DFT results

At the one-shot HSE06 on r²SCAN+rVV10 orbitals and geometries level, a vacuum-separated HfO2 (001) slab containing 6 cation planes and constructed from the antipolar orthorhombic structure (space group Pbca) (orientation indexed to a 10.0 × 5.2 × 5.0 Å cell, clean slab, 1 substitutional Ti at Hf sites in each 52 Å² lateral cell, dopants one cation layer below the surface) (remark: not checked against measurements) shows a ΔE_sol (host + rutile TiO2 → doped host + monoclinic HfO2) of 0.371 eV per Ti.